Simulation summary

According to transition-state theory on r2SCAN+rVV10, the reaction RuCp2 → C10H9Ru* + H* (by C-H scission; RuCp2 = bis(cyclopentadienyl)ruthenium) at a full inhibitor layer of ethanol (bound by EtOH → C2H5O* + ½ H2; 5.7 per nm²) on Ru(0001) (clean surface) (1.57 nm² supercell, gas pressure 10 Pa) (remark: not checked against measurements; an unconfirmed saddle; the inhibitors move aside, over an unknown barrier; with estimated vibrations) has an activation energy of the reaction from the adsorbed state, from the local Arrhenius slope at 250 °C of 0.81 eV, a log10 of the pre-exponential factor for the reaction from the adsorbed state in s⁻¹ at 250 °C of 12.1 and a common logarithm of the forward reaction rate coefficient (per second, from the adsorbed state) at 250 °C of 4.3.
At the r2SCAN+rVV10 level, the reaction [C6H6N]* + MoCl5 → Cl* + [C6H6N]MoCl4 at a full inhibitor layer of aniline (bound by aniline + OH* → C6H6N* + H2O; 3.3 per nm²), less one molecule per cell, on hydroxylated hexagonal La2O3(0001), with 10.0 OH per nm² (1.20 nm² cell) (remark: the slab has a lower form; the surface has many forms, and lower ones may exist) shows a dTS(Mo–N), reacting atoms of 3.11 Å, a dTS(Cl–La), reacting atoms of 3.49 Å, a dTS(Mo–Cl), reacting atoms of 2.46 Å and a dTS(N–La), reacting atoms of 2.72 Å.
According to transition-state theory on optB88-vdW//r2SCAN+rVV10, the reaction O-H* + Ru(EtCp)2 → O-Ru(EtCp)* + EtCpH (Ru(EtCp)2 = bis(ethylcyclopentadienyl)ruthenium) at a full inhibitor layer of phenol (bound by phenol + OH* → C6H5O* + H2O; 4.1 per nm²), less one molecule per cell, on amorphous SiO2 with 4.1 OH per nm² (1.45 nm² cell, gas at 10 Pa) (remark: not checked against measurements; from a constrained structure, not a true saddle; one patch of a glass that a learned potential made; the final products' energy is unknown; the slab has a lower form; with estimated vibrations) has a log10 of the net turnover frequency in s⁻¹ at 150 °C, neglecting competing reactions of -62.1, a log10 of the net turnover frequency in s⁻¹ at 250 °C, neglecting competing reactions of -50.9 and a log10 of the net turnover frequency in s⁻¹ at 350 °C, neglecting competing reactions of -43.2.
According to transition-state theory on r2SCAN+rVV10, the reaction Ru(tmm)(CO)3 → Ru(tmm)(CO)2* + CO (Ru(tmm)(CO)3 = tricarbonyl(trimethylenemethane)ruthenium) on NH/TiN(111) (1 ML, adsorbed at the next-layer N sites) (0.93 nm² supercell, gas pressure 10 Pa) (remark: this method missed its lab check on sticking probabilities; a product has no bond to the surface, and might desorb) has a log10 of the reverse rate constant in s⁻¹ at 250 °C of 9.1.
According to transition-state theory on rev-vdW-DF2//r2SCAN+rVV10, (1,3-cyclohexadiene)(methylcyclopentadienyl)iridium adsorbed on a full inhibitor layer of aniline (bound by aniline → C6H6N* + ½ H2; 5.4 per nm²) on Cu(111) (clean surface) (1.48 nm² supercell, gas pressure 10 Pa) (remark: not checked against measurements; with estimated vibrations) has a log₁₀ of the equilibrium fractional surface coverage of the undissociated molecule at 250 °C, reactions excluded of -10.9.
According to transition-state theory on r2SCAN+rVV10, the reaction [C6H5N]H* + LaCp3 → [C6H5N]La(C5H5)2* + CpH (LaCp3 = tris(cyclopentadienyl)lanthanum) at a full inhibitor layer of aniline (bound by aniline + OH* → C6H6N* + H2O; 4.2 per nm²), less one molecule per cell, on amorphous HfO2 with 6.7 OH per nm² (1.19 nm² cell, gas at 10 Pa) (remark: not checked against measurements; one patch of a glass that a learned potential made; with estimated vibrations) has a log10 of the net turnover frequency in s⁻¹ at 150 °C, neglecting competing reactions of -12.9, a log10 of the net turnover frequency in s⁻¹ at 250 °C, neglecting competing reactions of -11.0 and a log10 of the net turnover frequency in s⁻¹ at 350 °C, neglecting competing reactions of -9.6.
At the rev-vdW-DF2//r2SCAN+rVV10 level, the reaction [C2H5O]* + HfCl4 → Cl* + [C2H5O]HfCl3 at a full inhibitor layer of ethanol (bound by EtOH + OH* → C2H5O* + H2O; 3.4 per nm²) on amorphous MoO3, OH coverage 4.1 nm⁻² (native MoOx model) (surface cell area 1.46 nm²) (remark: not checked against measurements; from a constrained structure, not a true saddle; one patch of a glass that a learned potential made) shows a transition-state energy relative to the separated reactants of -0.44 eV and an activation barrier relative to the adsorbed state of 0.99 eV.
According to r2SCAN+rVV10, the reaction C4H9S* + H2 → BuSH + H* at a full inhibitor layer of butanethiol (bound by BuSH → C4H9S* + ½ H2; 6.1 per nm²) on Co(0001) (clean surface) (surface cell area 1.47 nm²) (remark: this method missed its lab check on layers' densities and losses; a higher saddle may lie on the way; a lower path may exist; the saddle may be that of another motion) has a transition-state energy relative to the separated reactants of 1.05 eV and a largest Ea from a path minimum of 0.89 eV.
At the transition-state theory on HSE06-D3(BJ)//r2SCAN+rVV10 level, the reaction [C4H9S]* + MoCl5 → Cl* + [C4H9S]MoCl4 at a full inhibitor layer of butanethiol (bound by BuSH + NH2* → C4H9S* + NH3; 3.4 per nm²) on silicon (100)-(2×1) surface in which every dimer carries one NH2 group and one hydrogen atom (NH2 always on the same side of the row) (1.18 nm² supercell, gas pressure 10 Pa) (remark: not checked against measurements; its electronic state is in doubt; with estimated vibrations) shows a log10 of the net turnover frequency in s⁻¹ at 250 °C, neglecting competing reactions of -6.7, a log10 of the net turnover frequency in s⁻¹ at 400 °C, neglecting competing reactions of -5.7 and a log10 of the net turnover frequency in s⁻¹ at 550 °C, neglecting competing reactions of -5.0.
According to transition-state theory on r2SCAN+rVV10, the reaction [C2H3O2]* + Mo(PhEt)2 → [C2H3O2]Mo(PhEt)* + PhEt (Mo(PhEt)2 = bis(ethylbenzene)molybdenum) at a full inhibitor layer of acetic acid (bound by AcOH + OH* → C2H3O2* + H2O; 5.4 per nm²) on a-Al2O3 with a surface OH coverage of 7.2 per nm² (1.11 nm² supercell, gas pressure 10 Pa) (remark: not checked against measurements; an unconfirmed saddle; one patch of a glass that a learned potential made; the reference layer relaxed to a lower form; the slab has a lower form; with estimated vibrations) has a log10 of the net turnover frequency in s⁻¹ at 150 °C, neglecting competing reactions of -9.8.
According to r2SCAN+rVV10, MoCl5 adsorbed on a full inhibitor layer of imidazole (bound by imidazole → C3H3N2* + ½ H2; 6.1 per nm²) on W(110) (clean surface) (surface cell area 1.48 nm²) (remark: not checked against measurements; the adsorbed precursor is ionized, so this holds only at about one per cell) has a molecular E_ads, negative for exothermic adsorption of -3.33 eV.
According to HSE06-D3(BJ)//r2SCAN+rVV10, the reaction O-H* + MoO2Cl2 → O-MoO2Cl* + HCl at a full inhibitor layer of trimethoxy(propyl)silane (bound by Si(nPr)(OMe)3 + H* → SiC5H13O2* + CH4O; 2.0 per nm²), less one molecule per cell, on W native oxide, modeled as a-WO3 with 4.1 OH/nm² (surface cell area 1.46 nm²) (remark: not checked against measurements; from a constrained structure, not a true saddle; one patch of a glass that a learned potential made) has a transition-state energy relative to the separated reactants of -0.51 eV, an activation barrier relative to the adsorbed state of 0.38 eV and a change in transition-state energy due to the inhibitor (inhibited − uninhibited, most favorable site on each) of -0.19 eV.
At the rev-vdW-DF2//r2SCAN+rVV10 level, the reaction Hf(NMe2)4 → HfC6H18N3* + C2H6N* (Hf(NMe2)4 = tetrakis(dimethylamido)hafnium) at a full inhibitor layer of butanethiol (bound by BuSH → C4H9S* + ½ H2; 5.0 per nm²), less one molecule per cell, on (110) face of molybdenum with a half monolayer of atomic oxygen adsorbed in threefold hollow positions (2×1 periodicity) (surface cell area 1.82 nm²) (remark: not checked against measurements; from a constrained structure, not a true saddle; the inhibitors move aside, over an unknown barrier; the reference layer relaxed to a lower form) shows a transition-state energy relative to the separated reactants of 2.63 eV and an activation barrier relative to the adsorbed state of 3.24 eV.